First-principles data

rhombohedral BiAl(BO3)2 in R-3c, #167 / r²SCAN / magnetic moment per atom: 0.0 μB/atom
Ba12Ga3AlTe2O24 in Cmmm / r2SCAN+rVV10 / magnetic moment per atom: 0.0 μB/atom
trigonal CsCu7 in P-3m1, #164 / r2SCAN+rVV10 / magnetic moment per atom: 0.0 μB/atom
tetragonal Mg8TcSn7Sb16 in P-4, #81 / r2SCAN+rVV10 / magnetic moment per atom: 0.0 μB/atom
trigonal Mg2ZnTe3O12 in P-31m, #162 / r²SCAN / magnetic moment per atom: 0.0 μB/atom
RbCuSiTe2Se in C2221 / r2SCAN+rVV10 / magnetic moment per atom: 0.0 μB/atom
tetragonal Ba2CeNbN4 in P4/nmm, #129 / r²SCAN / magnetic moment per atom: 0.0 μB/atom
triclinic PtWO4 in P-1, #2 / r2SCAN+U / magnetic moment per atom: 0.0 μB/atom
tetragonal MgHg2ZnSe4 in I-4, #82 / r2SCAN+rVV10 / magnetic moment per atom: 0.0 μB/atom
VMnAu2 in P4mm / r²SCAN / magnetic moment per atom: 0.3 μB/atom
tetragonal Li2ZnSiC2 in I-42d, #122 / r²SCAN / magnetic moment per atom: 0.0 μB/atom
Mg13Zn13In2Te14Se14 in R3 / HSEsol / magnetic moment per atom: 0.0 μB/atom
hexagonal ZnSc3N2 in P63/mmc, #194 / r²SCAN / magnetic moment per atom: 0.0 μB/atom
monoclinic Cu3Be2B3Te8 in Pc, #7 / r2SCAN+rVV10 / magnetic moment per atom: 0.0 μB/atom
tetragonal Ta2S in P4/nmm, #129 / r²SCAN / magnetic moment per atom: 0.0 μB/atom
orthorhombic KBaWN3 in Cmce, #64 / HSE / magnetic moment per atom: 0.0 μB/atom